{"formula": "interstitial H in amorphous Sn-Zn-O with an Sn/Zn atomic ratio of 1/1", "case": "average over samples", "xc": "HSE06 + transition-state theory with r2SCAN prefactors", "remark": "a learned potential made the glass; the activation energy is too high, to judge by measurements on In-Ga-Zn oxides", "lg(D / cm² s⁻¹) at 100 °C for q = +1": -17.5, "lg(D / cm² s⁻¹) at 200 °C for q = +1": -14.2, "lg(D / cm² s⁻¹) at 300 °C for q = +1": -12.0, "lg(D / cm² s⁻¹) at 400 °C for q = +1": -10.5}
{"formula": "an O vacancy in amorphous Ga2O3", "case": "180-atom sample no. 4", "xc": "HISS + transition-state theory with r2SCAN prefactors", "remark": "a learned potential made the glass; not checked against measurements; corrected for the glass's own relaxation; a lower path may be missing", "lg(D / cm² s⁻¹) at 100 °C for q = +2": -23.5, "lg(D / cm² s⁻¹) at 200 °C for q = +2": -18.8, "lg(D / cm² s⁻¹) at 300 °C for q = +2": -15.7, "lg(D / cm² s⁻¹) at 400 °C for q = +2": -13.6}
{"formula": "interstitial hydrogen in amorphous indium hafnium zinc oxide (In:Hf:Zn = 3:1:2)", "case": "number of atoms: 145, sample index: 1", "xc": "DD-PBE0 + transition-state theory with r2SCAN prefactors", "remark": "a learned potential made the glass; the activation energy is too high, to judge by measurements on In-Ga-Zn oxides", "lg(D / cm² s⁻¹) at 100 °C for q = +1": -17.1, "lg(D / cm² s⁻¹) at 200 °C for q = +1": -13.8, "lg(D / cm² s⁻¹) at 300 °C for q = +1": -11.8, "lg(D / cm² s⁻¹) at 400 °C for q = +1": -10.3}
{"formula": "interstitial H in amorphous In-Ga-O with an In/Ga atomic ratio of 1/1", "case": "number of atoms: 180, sample index: 8", "xc": "r2SCAN + transition-state theory", "remark": "a learned potential made the glass; the activation energy is too high, to judge by measurements", "lg(D / cm² s⁻¹) at 100 °C for q = +1": -20.0}
{"formula": "interstitial H in amorphous In-Ge-O with an In/Ge atomic ratio of 5/1", "case": "number of atoms: 155, sample index: 6", "xc": "DD-PBE0 + transition-state theory with r2SCAN prefactors", "remark": "a learned potential made the glass; the activation energy is too high, to judge by measurements on In-Ga-Zn oxides", "lg(D / cm² s⁻¹) at 100 °C for q = +1": -15.9, "lg(D / cm² s⁻¹) at 200 °C for q = +1": -12.8, "lg(D / cm² s⁻¹) at 300 °C for q = +1": -10.9, "lg(D / cm² s⁻¹) at 400 °C for q = +1": -9.7}
{"formula": "interstitial H in amorphous In-Si oxide (In:Si = 5:1)", "case": "155-atom sample no. 6", "xc": "HSE06 (relaxed in HSE06) + transition-state theory with r2SCAN prefactors", "remark": "a learned potential made the glass; the activation energy is too high, to judge by measurements on In-Ga-Zn oxides", "lg(D / cm² s⁻¹) at 100 °C for q = +1": -22.7, "lg(D / cm² s⁻¹) at 200 °C for q = +1": -18.2, "lg(D / cm² s⁻¹) at 300 °C for q = +1": -15.3, "lg(D / cm² s⁻¹) at 400 °C for q = +1": -13.2}